Computed values

V4Si4O13 (P-1); r²SCAN+U; mass that the first step gives off as O2: 3.2 %
Cu2Mn3O8 (C2/m); r²SCAN; mass that the first step gives off as O2: 2.5 %